ScAlO3 perovskite (space group Pnma), H substituting for O (site 1 of 2), 1 in 24 by r²SCAN+D3(BJ)-ATM → theoretical max. energy gap near E_F 4.872 eV, theoretical HOMO-LUMO gap 0.219 eV
HgZn3S3Te (space group #8), Li substitutional on Hg (LiHg), 1 in 4 by r²SCAN+D4 (remark: doubtful) → net magnetic moment of the simulation cell (spin only) 0.332 μ_B, largest atomic spin magnetic moment 0.100 μ_B
C14 Laves phase BaMg2, neutral Mg vacancy (VMg) (12-fold site), 36-atom cell by PBEsol → N(E) within ~0.4 eV of E_F 0.850 states/eV per atom
intermetallic Ru3Co3Cu2 (space group #25) by r2SCAN (remark: doubtful) → V/N 12.3 Å³/atom